Calculated properties

Task: estimate the HSE06 result for a neutral vacancy on the As sublattice (VAs) (8-fold site) in Cd2Ba2As3 (C2/m) (supercell of 42 atoms).
Answer: calculated maximum gap around the Fermi energy 0.566 eV and calculated E_LUMO − E_HOMO 0.000 eV

Task: estimate the vdW-DF-C09 result for the (110) surface of Ti2CrCo (Fm-3m) (4.2 Å film) (remark: doubtful: it includes the strain energy of another functional's geometry).
Answer: surface formation energy 2.77 J/m2

Q: What does PBEsol give for Cs2Tl3I4Br (C2/m)?
A: The calculated band gap Eg is 2.53 eV.

Task: estimate the r2SCAN result for a neutral In vacancy (site 2 of 3) in Cu2In3Ga (P-4m2) (24-atom cell).
Answer: mean outward relaxation of the nearest neighbours around the defect 0.046 Å and maximum host-atom displacement 0.108 Å

Q: What does r2SCAN+rVV10 give for NiBaSe2O8 (R-3)?
A: The calculated maximum gap around the Fermi energy is 3.143 eV and the calculated E_LUMO − E_HOMO is 3.143 eV.

Q: What does HSE06 give for neutral F in an interstitial position (F_i) in FeSrBaO4 (Cmcm) (28-atom supercell, elemental reference states) (remark: doubtful: it includes the strain energy of another functional's geometry)?
A: The defect formation energy is -3.06 eV.

Task: estimate the r2SCAN result for Lu on the Mg site (LuMg) in CaIrO3-type magnesium metagermanate (1 out of 6).
Answer: a-axis lattice constant 2.882 Å, unit cell dimension b 9.455 Å, c 7.006 Å, average distance from the dopant site to its 8 nearest neighbors 2.296 Å and change in cell volume per atom 4.966 %

Task: estimate the PET-MAD-S 1.6+D3(BJ) (machine-learned potential) result for Zr2Sn4S5ClSe6 (P3m1) (middle pair).
Answer: energy change ΔE on forming the pair from isolated defects 0.291 eV